Simulation summary

- gas-phase dissociative electron attachment e⁻ + WCpH2 → WH2⁻ + Cp: B2GP-PLYP-D3(BJ)//ωB97X-D3(BJ) (remark: not checked against measurements; a ground state's spin is unsure) 0 K thermochemical threshold energy 3.84 eV
- Cu(111) (clean surface), ordered monolayer of the sulfonic acid C4H10O3S (R-SO3H → RSO3* + ½ H2, R = butyl), 4.55 molecules per nm², 1 per cell: BEEF-vdW on rev-vdW-DF2 geometries (remark: this kind of calculation missed its lab check; such changes were mostly too negative) work function change upon coating 0.02 eV